Computed values

With DFT (r2SCAN), we obtain for Ag→Ru substitution (Ag in place of Ru) at the Σ3 (112)[1-10] symmetric tilt GB in CsCl-structure RuAl (solute replacing Ru at 1.3 Å from the GB plane, coverage of 1 atom per 0.87 nm²) (remark: not checked against measurements; the host has moments that may be an artifact) a ΔE<sub>seg</sub> from a substitutional site in bulk RuAl (negative = attractive) of -0.01 eV.